Simulation summary

r²SCAN run on tetragonal-phase WSi2(110) / TiN(111) (Ti-terminated) coincidence interface containing interstitial F, most stable solute position, Γ = 1/0.71 atoms/nm², 4:9 interface supercell, twisted by 0.2°, TiN lattice strained 1.2% and 0.4% (remark: an idealized interface, with no sites tried inside the TiN) finished: distance from the F solute to the nearest Ti atom = 2.01 Å, distance from the F solute to the nearest W atom = 2.08 Å, distance from the F solute to the nearest N atom = 2.52 Å, distance from the F solute to the nearest Si atom = 2.54 Å, q_Bader of the F solute = -0.82 e, Voronoi volume of the F solute = 10.0 Å3